compound	case	functional	remark	areal density of contacts from the film's O to the electrode's Mo [per nm²]	shortest length of contacts from the film's O to the electrode's Mo [Å]	mean length of contacts from the film's O to the electrode's Mo [Å]	areal density of contacts from the film's Zr to the electrode's Mo [per nm²]	shortest length of contacts from the film's Zr to the electrode's Mo [Å]	mean length of contacts from the film's Zr to the electrode's Mo [Å]
shorted FeCAP made of (001)-oriented Pca21 Hf0.5Zr0.5O2 and Mo(110) electrodes	8 cation planes thick, ordered alloy, bcc Mo strained to fit the film, abrupt single-domain model, polarization counted from cubic fluorite, with La in place of all the outermost cations and 1/2 O removed for each outermost cation at its top interface, polarized away from the top interface, at the interface that the polarization points toward	r2SCAN+rVV10	not checked against measurements; the film reconstructed here	12.6	2.09	2.18	13.9	2.79	3.17